DFT results

crystal & case & method & remark & log10 of the frequency factor for reaction of the adsorbed molecule in s⁻¹ at 250 °C & decadic logarithm of the rate coefficient in s⁻¹ for reaction out of the adsorbed state at 250 °C \\
\hline
bare tungsten(110) & reaction Ru(tmm)(CO)3 → C7H5O3Ru* + H* (by C-H scission; Ru(tmm)(CO)3 = tricarbonyl(trimethylenemethane)ruthenium) at a full inhibitor layer of aniline (bound by aniline → C6H6N* + ½ H2; 2.7 per nm²), 1.48 nm² supercell, gas pressure 10 Pa & transition-state theory on r²SCAN+rVV10 & not checked against measurements; an unconfirmed saddle; with estimated vibrations & 10.3 & -1.0 \\